First-principles data

formula; system; functional; remark; sphere-projected s population difference for the same atom (defective minus defect-free)
amorphous In-Ga-Zn oxide (In:Ga:Zn = 1:1:2); "In atom (with a share of the trapped electrons; neighbours O at 2.14, 2.14 and 2.29 Å; nearest metal Zn at 2.63 Å; 3.89 Å from the defect) at interstitial H (charge -1; as a hydroxyl; nearest metals Zn at 2.3 Å, Zn at 2.4 Å, In at 2.5 Å, Zn at 2.8 Å and Zn at 3.1 Å)"; r2SCAN; "a learned potential made the glass; metals trap two of the electrons, and in HSE06 such forms are almost never as stable as charge +1"; 0.23
melt-quenched amorphous InGaZnO₄ (quench rate 270 K/ps); "In atom (with a share of the trapped electrons; neighbours O at 2.14, 2.28, 2.29, 2.37 and 2.50 Å; nearest metal Zn at 2.75 Å; 2.65 Å from the defect) at interstitial H (charge -1; as a hydroxyl; nearest metals Zn at 2.4 Å, Ga at 2.4 Å, Ga at 2.5 Å, In at 2.7 Å and Zn at 2.7 Å)"; r2SCAN; "a learned potential made the glass; the structure isn't a minimum in HSE06; it may ionize in a larger cell; metals trap two of the electrons, and in HSE06 such forms are almost never as stable as charge +1"; 0.17